First-principles data

When stannite-type Cu2ZnGeSe4 is calculated with HSE06, the magnetic moment is 0.00 μB/atom.